First-principles data

Cd on the Bi site in BiTaN2S (P-6m2) (site fraction 1/6) was studied in DFT (PBEsol), where its substitution energy E_sub equals -0.08 eV. Within DFT (r2SCAN), Ta on the Nb site in NbH (I4/mmm) (site fraction 1/16) (remark: doubtful: the cells may differ in a second way, such as a distortion that only some of them made, so their differences needn't come from the stated change) is found to have a substitution energy E_sub of 0.10 eV. Within PBEsol+D3(BJ), B on the Si site (site 2 of 2) in coesite (SiO2) (site fraction 1/8) (remark: doubtful: it includes the strain energy of another functional's geometry) is found to have a substitution energy E_sub of 3.56 eV. Within r²SCAN+D3(BJ), vanadium on the Hf site (next to 4 S and 2 Se) in Hf3ZrS5Se3 (Cm) (site fraction 1/6) is found to have a substitution energy E_sub of 2.90 eV. Within PET-OMat-S (machine-learned potential), As on the Sn site (next to 2 Si and 2 Sn) in Si4GeSn3 (P2) (site fraction 1/12) is found to have a substitution energy E_sub of -0.23 eV. Within r²SCAN+D3(BJ), Nb on the Sn site (site 2 of 3) in Sn3S2Se4 (P3m1) (site fraction 1/12) (remark: doubtful) is found to have a substitution energy E_sub of -1.35 eV. Au substituting for Pt in orthorhombic PtSi (Pnma) (1 in 16) was studied in PET-OMat-S (machine-learned potential), where its substitution energy E_sub equals 1.80 eV. Ni on the Pt site in NiAs-type PtSn (site fraction 1/16) was studied in DFT (PBE), where its substitution energy E_sub equals 0.65 eV. Te on the I site in Sr2H3I (P-3m1) (site fraction 1/4) was studied in RPBE (remark: doubtful: it includes the strain energy of another functional's geometry), where its substitution energy E_sub equals 1.41 eV. Within PBEsol+D3, Ag on the Zn site (next to 3 Se and 1 Te) in Zn2SeTe (P3m1) (site fraction 1/18) (remark: doubtful: it includes the strain energy of another functional's geometry) is found to have a substitution energy E_sub of 1.36 eV. Cl on the S site (site 2 of 3) in Hf4S7Se (P3m1) (site fraction 1/21) was studied in DFT (PBE) (remark: doubtful: it includes the strain energy of another functional's geometry), where its substitution energy E_sub equals -0.05 eV. Hf on the Sb site (site 1 of 2) in a sheet of Bi2Sb2S3Te3 (site fraction 1/4) was studied in PET-OMat-S (machine-learned potential), where its substitution energy E_sub equals -2.68 eV. Within MACE-MPA-0 (machine-learned potential), Br substituting for Se (site 1 of 2) in HfSeS (P-3m1) (1 in 16) (remark: doubtful: it includes the strain energy of another functional's geometry) is found to have a substitution energy E_sub of -0.30 eV. Within SevenNet-l3i5 (machine-learned potential), Fe on the Mn site in Mn2Co4TlGa (R-3m) (site fraction 1/8) is found to have a substitution energy E_sub of 0.21 eV. Ru on the Ta site (site 4 of 4) in Ta5NbN6 (Cm) (site fraction 1/10) was studied in PET-OMat-S (machine-learned potential), where its substitution energy E_sub equals 3.96 eV. Within BLYP+D3(BJ), S on the P site in BP (I-4m2) (+1.6% biaxial strain in the (001) plane, 1/16 doping) (remark: doubtful: it includes the strain energy of another functional's geometry) is found to have a substitution energy E_sub of 1.58 eV.